Ta2W3Mo2 (R-3m, rhombohedral), -1% (0001) biaxial strain by PBEsol → density of states within about 0.2 eV of the Fermi energy 0.409 states/eV per atom, E(ε) − E(0) 4.202 meV atom⁻¹, avg. in-plane stress (+ = tension) -4.106 GPa
MoSiO2 (P3m1, trigonal), pressure: 4 GPa by r²SCAN+rVV10 → density of states within about 0.2 eV of the Fermi energy 0.289 states/eV per atom, mean Fermi speed 6.086 10⁵ m/s